Computed values

[PBEsol+D3(BJ)] Bi₂Sb₂S₃Te₃, neutral Te vacancy (6-fold site) in a sheet, 20-site supercell: ionization energy = 4.74 eV
[SG4] orthorhombic CaPb₄S₅ (001) (Immm), film thickness 10.4 Å: ionization energy = 4.19 eV
[hybrid DFT (HSE06)] orthorhombic V₂TiO₅ (010) (Cmcm), film thickness 9.6 Å: ionization energy = 5.70 eV
[DFT (r2SCAN)] monoclinic Tl₂Se₅ (010) (C2/m), film thickness 12.3 Å: ionization energy = 4.74 eV
[HSEsol] trigonal Li₂PdBr₆ (P3̄1m), 2D slab, 3-layer: ionization energy = 7.85 eV
[TASK] rhombohedral MgTe (magnesium telluride) (R3̄m), 2D slab, 1L: ionization energy = 6.38 eV
[MS0] hexagonal FrZnAs (112̄0) (P6̄m2), film thickness 10.6 Å: ionization energy = 3.20 eV
[DFT (r2SCAN)] trigonal Ga₂AlAs₃ (101̄0) (P31m), film thickness 18.0 Å: ionization energy = 5.25 eV